Computed values

compound, symmetry, system, experiment, theory, remark, me* [mₑ]
SrLa2SnO6, R3, -, -, r2SCAN, -, 0.56
orthorhombic MgSc2O4, Cmce, -, -, HSE06, -, 1.08
orthorhombic AgCNTe, Pnnm, -, -, PBEsol, -, 0.52
9R-zinc(II) sulfide, -, -, ZnS (hexagonal (C6v)): electron mass = 0.28 m_e (single crystal), PBEsol, -, 0.17
monoclinic C6H8N2O2, P2_1/c, at 8 GPa, -, r²SCAN+rVV10, -, 2.02
rhombohedral YLuO3, R-3c, -, -, WC, -, 0.45
orthorhombic InAl2Sb3, Imm2, +0.75% shear strain between [010] and [100], -, r2SCAN, doubtful, 0.17
PbTaNO2, P4/mmm, -, -, SCAN, doubtful, 0.48
orthorhombic In6S2OSe6, Imm2, -, -, PBEsol, -, 0.13
trigonal RaMgPH, P3m1, -, -, HSE06, -, 0.34
monoclinic iridium pernitride, P2_1/c, +1% uniaxial strain along [010], -, r2SCAN, -, 1.50
triclinic Ge4RuP4, P1, -1.5% uniaxial strain along [100], -, r2SCAN, -, 0.24
tetragonal Hf4Pt4InGaSb2, I-4, -, -, r2SCAN, -, 0.78
tetragonal Pb5Ge3O8, I4mm, -, -, HSE06, -, 0.36
orthorhombic YBO2Se, Cmc2_1, -1.2% uniaxial strain along [010], -, SG4, -, 1.20
Pb2CdS2Se, Imm2, +2.25% shear strain between [001] and [100], -, r2SCAN, doubtful, 0.19